Calculated properties

Q: What does r2SCAN+D3(BJ) give for monoclinic gallium sulfide GaS (C2/m)?
A: The unit-cell parameter a is 15.96 Å, the unit cell dimension b is 3.577 Å, the unit-cell parameter c is 9.373 Å, the crystallographic density Dx is 3.904 g/cm^3, the mean distance to the closest neighbouring atom is 2.330 Å and the ∠(a, c) of the conventional cell is 103.8 deg.
Experiment gives GaS (P63/mmc) a density of 3.86 g/cm³ (298 K).

Q: What does GGA-PBEsol give for In-site Ge (site 2 of 2) in tetragonal indium aluminum arsenide In₃Al₂As₅ (I4̄m2) (1 in 9) (remark: doubtful: it relaxed to a cell whose proportions differ from the given one's by over 8%)?
A: The ΔE_sub is 1.03 eV.